formula; case; functional; remark; lg of the substrate-to-substrate uptake rate ratio, Co(0001) divided by SiO₂, T = 150 °C; lg of the substrate-to-substrate uptake rate ratio, Co(0001) divided by SiO₂, T = 250 °C; lg of the substrate-to-substrate uptake rate ratio, Co(0001) divided by SiO₂, T = 350 °C
bare Co(0001) versus amorphous SiO2 with 4.1 OH per nm²; initial uptake of (cyclopentadienyl)trimethoxohafnium with no inhibitor, precursor at 10 Pa; transition-state theory on rev-vdW-DF2//r2SCAN+rVV10 (no better than guessing on published processes); "this method missed its lab check on sticking probabilities; first steps on ideal surfaces, not a film's selectivity; one patch of a glass that a learned potential made; the slab has a lower form; this approach missed its lab check on selectivity; uptake on Co(0001) may be too high"; 0.0; 0.3; 1.2